First-principles data

When near-interface oxygen vacancy in a-La2O3/a-SiO2 (2.9 Å deep in the a-La2O3 layer measured from interface 2, bonded to 4 La) is calculated with HSE06 (remark: one site in one model; shallow levels aren't counted; includes a wider rearrangement of the stack; the carrier is trapped on other atoms nearby; a lower structure may be missing), the thermodynamically stable charge state with E_F at the valence band maximum of amorphous La2O3 is 2 e and the defect charge state with the Fermi level at the conduction band edge of amorphous La2O3 is 0.00 e.